Task: estimate the r2SCAN+rVV10 with independent particles and HSE06's gap, at 589 nm result for (BrCl)$_{2}$(BrF$_{3}$) (space group P1).
Answer: double refraction at 589 nm (if that is longer than the direct-gap wavelength) 0.954 and refractive index at 589 nm (for photon energies below the direct gap) 2.08

Task: estimate the r2SCAN+rVV10 with independent particles and HSE06's gap, at 589 nm result for GeS$_{2}$ (space group Pmc2$_{1}$).
Answer: double refraction at 589 nm (if that is longer than the direct-gap wavelength) 0.094 and refractive index at 589 nm (for photon energies below the direct gap) 2.50

Q: What does r2SCAN with independent particles and HSE06's gap, at 589 nm give for Ba$_{2}$MgMoN$_{4}$ (space group P3$_{1}$21)?
A: The double refraction at 589 nm (if that is longer than the direct-gap wavelength) is 0.048 and the refractive index at 589 nm (for photon energies below the direct gap) is 2.45.

Q: What does r2SCAN with independent particles and HSE06's gap, at 589 nm give for chalcopyrite AgAlS2 (space group I-42d)?
A: The double refraction at 589 nm (if that is longer than the direct-gap wavelength) is 0.064 and the refractive index at 589 nm (for photon energies below the direct gap) is 2.36.

Q: What does r2SCAN+rVV10 with independent particles and HSE06's gap, at 589 nm give for vacancy-ordered double perovskite Rb2TeCl6 (space group Fm-3m)?
A: The double refraction at 589 nm (if that is longer than the direct-gap wavelength) is 0.000 and the refractive index at 589 nm (for photon energies below the direct gap) is 2.10.

Task: estimate the r2SCAN with independent particles and HSE06's gap, at 589 nm result for Zn$_{4}$Al$_{4}$Mo$_{3}$O$_{16}$ (space group P6$_{3}$mc).
Answer: double refraction at 589 nm (if that is longer than the direct-gap wavelength) 0.332 and refractive index at 589 nm (for photon energies below the direct gap) 2.33

Task: estimate the r2SCAN with independent particles and HSE06's gap, at 589 nm result for RbBr$_{2}$F (space group P4/mmm).
Answer: double refraction at 589 nm (if that is longer than the direct-gap wavelength) 0.966 and refractive index at 589 nm (for photon energies below the direct gap) 1.92

Q: What does r2SCAN+rVV10 with independent particles and HSE06's gap, at 589 nm give for UO$_{2}$Br$_{2}$ (space group Cmmm)?
A: The double refraction at 589 nm (if that is longer than the direct-gap wavelength) is 0.265 and the refractive index at 589 nm (for photon energies below the direct gap) is 2.02.

Q: What does r2SCAN+rVV10 with independent particles and HSE06's gap, at 589 nm give for Rb2CuTaS4 (space group Fddd)?
A: The double refraction at 589 nm (if that is longer than the direct-gap wavelength) is 0.227 and the refractive index at 589 nm (for photon energies below the direct gap) is 2.26.

Q: What does r2SCAN with independent particles and HSE06's gap, at 589 nm give for B4P4N4Se3 (space group C2/m)?
A: The double refraction at 589 nm (if that is longer than the direct-gap wavelength) is 0.099 and the refractive index at 589 nm (for photon energies below the direct gap) is 2.19.

Q: What does r2SCAN with independent particles and HSE06's gap, at 589 nm give for RbInClF$_{3}$ (space group Cmcm)?
A: The double refraction at 589 nm (if that is longer than the direct-gap wavelength) is 0.099 and the refractive index at 589 nm (for photon energies below the direct gap) is 1.54.

Task: estimate the r2SCAN with independent particles and HSE06's gap, at 589 nm result for Ca$_{2}$P$_{2}$S$_{6}$ (space group P2$_{1}$/c).
Answer: double refraction at 589 nm (if that is longer than the direct-gap wavelength) 0.070 and refractive index at 589 nm (for photon energies below the direct gap) 2.36